[DFT (r2SCAN)] rutile-type ZrO2: calculated band gap Eg = 4.13 eV [expt.: ZrO2 (phase not stated): band gap 5.8 eV]